DFT results

| formula | symmetry | system | functional | remark | result |
|---|---|---|---|---|---|
| hexagonal Mn6AlSn | No. 187 | - | GGA-PBE | not the ground state | net magnetic moment 1.4 μB per atom |
| tetragonal bismuth antimonate (BiSbO4) | No. 115 | - | DFT-LDA | - | density of states within about 0.2 eV of the Fermi level 0.281 states/eV per atom |
| orthorhombic In2BP2As | No. 44 | - | GGA-PBEsol | doubtful: the gap is so narrow that the bands may be inverted | hole mass (harmonic mean over directions) 0.116 m_e |
| orthorhombic Sn2SeTe | No. 38 | -3% isotropic strain within the (001) plane | rev-vdW-DF2 | - | lattice constant a 4.312 Å; lattice constant b 4.262 Å; lattice constant c 12.16 Å; density 6.599 g/cm³; mean distance to the nearest neighbour 2.868 Å; shortest distance from Te to its first shell of neighbours 2.989 Å |